Computed values

Compound & Space group & Theory & Result \\
\hline
rhombohedral As4 S3 Si1 Y8 & R$\bar{3}$m & r²SCAN & modulus of elasticity in shear 58.1 GPa; E-modulus 142 GPa; Poisson's ratio (μ) 0.22; calculated density 5.01 g cm⁻³; bulk modulus B 83.9 GPa; universal anisotropic index 0.47 \\
monoclinic lanthanum zirconium niobium nitride LaZrNbN$_{3}$ & P2$_{1}$/m & r²SCAN & 4d orbital population per Nb atom (occupied states) 3.4; DOS-weighted average of E − E$_{F}$ over occupied Nb 4d states -3.19 eV; 2p orbital population per N atom (occupied states) 4.0; DOS-weighted average of E − E$_{F}$ over occupied N 2p states -4.06 eV \\
tetragonal chromium nickel antimonide CrNi$_{5}$Sb & P4/mmm & r²SCAN & mean Bader effective charge Q$_{B}$ of Cr 0.86 e; mean Bader effective charge Q$_{B}$ of Ni -0.22 e; mean Bader effective charge Q$_{B}$ of Sb 0.24 e \\
tetragonal Pd$_{4}$Pt$_{4}$Zn intermetallic & I4/mmm & r²SCAN & density of states at the Fermi energy including spin-orbit interaction 1.15 per eV per atom \\